{"formula": "ScHf2As3", "sg": "C2/m", "xc": "r²SCAN", "λ at the reflectance dip [nm]": 580, "R at the reflectance dip [%]": 36}
{"formula": "ZrTi3N4", "sg": "Cmmm", "xc": "r²SCAN", "λ at the reflectance dip [nm]": 410, "R at the reflectance dip [%]": 11}
{"formula": "Y2Cu2SnSi", "sg": "P-6m2", "xc": "r²SCAN", "λ at the reflectance dip [nm]": 440, "R at the reflectance dip [%]": 31}
{"formula": "CeMnH5", "sg": "Cmcm", "xc": "r²SCAN", "λ at the reflectance dip [nm]": 690, "R at the reflectance dip [%]": 19}
{"formula": "ScMgCu2", "sg": "P4/mmm", "xc": "r²SCAN", "λ at the reflectance dip [nm]": 420, "R at the reflectance dip [%]": 39}
{"formula": "ordered Mg0.5Zn1.5Cu", "sg": "P63/mmc", "xc": "r²SCAN", "λ at the reflectance dip [nm]": 560, "R at the reflectance dip [%]": 68}
{"formula": "Cu2SnSiAs4", "sg": "I-4", "xc": "r²SCAN", "λ at the reflectance dip [nm]": 540, "R at the reflectance dip [%]": 26}
{"formula": "Ti2Co", "sg": "Cmcm", "xc": "r²SCAN", "λ at the reflectance dip [nm]": 600, "R at the reflectance dip [%]": 52}